TiN(001)/a-ZrO2/TiN(001) stack, Zr atom (bonded to 6 O at 2.03 to 2.42 Å and 1 N at 2.32 Å; 2.5 Å into the amorphous ZrO2 from the electrode's outer plane) in a stack | PBEsol ΔSCF on r2SCAN geometries (remark: atoms' shifts narrowly missed their lab check; one small model of the interface; the stack has a lower, rebuilt form; a final state screened by an electron from the metal, up to 1 eV under the poorly screened one; the oxide's binding energies are probably too high) | difference of the Zr 3d binding energy from that of gaseous ZrF4 (the solid's counted from the Fermi level, and the gas's from the vacuum level) -9.03 eV
amorphous ZrO2 MIM capacitor with Pt(111) electrodes, Zr atom (bonded to 7 O at 2.06 to 2.40 Å; 4.8 Å into the amorphous ZrO2 from the electrode's outer plane) in a stack | PBEsol ΔSCF on r2SCAN geometries (remark: atoms' shifts narrowly missed their lab check; one small model of the interface; the oxide's binding energies are probably too high) | difference of the Zr 3d binding energy from that of gaseous ZrF4 (the solid's counted from the Fermi level, and the gas's from the vacuum level) -9.57 eV
orthorhombic Hf0.5Zr0.5O2 between W(001) electrodes with 6.0 more O per nm², Zr atom (bonded to 7 O at 2.08 to 2.25 Å and 1 H at 2.38 Å; bonded to the added H; 2.7 Å into the orthorhombic Hf0.5Zr0.5O2 from the electrode's outer plane that the polarization points towards) at interstitial H (0.4 Å outside the electrode's outer plane that the polarization points towards) in a stack | PBEsol ΔSCF on r2SCAN geometries (remark: atoms' shifts narrowly missed their lab check; one small model of the interface; the stack has a lower, rebuilt form; a final state screened by an electron from the metal, up to 1 eV under the poorly screened one; the oxide's binding energies are probably too high) | difference of the Zr 3d binding energy from that of gaseous ZrF4 (the solid's counted from the Fermi level, and the gas's from the vacuum level) -9.31 eV
o-Hf0.5Zr0.5O2 layer with a TiN(111) electrode on each side, Zr atom (bonded to 4 O at 2.19 to 2.31 Å and 1 Ti at 2.97 Å; 2.5 Å into the orthorhombic Hf0.5Zr0.5O2 from the electrode's outer plane that the polarization points towards) in a stack | PBEsol ΔSCF on r2SCAN geometries (remark: atoms' shifts narrowly missed their lab check; one small model of the interface; the stack's own moments are left out; a final state screened by an electron from the metal, up to 1 eV under the poorly screened one; the oxide's binding energies are probably too high) | difference of the Zr 3d binding energy from that of gaseous ZrF4 (the solid's counted from the Fermi level, and the gas's from the vacuum level) -11.07 eV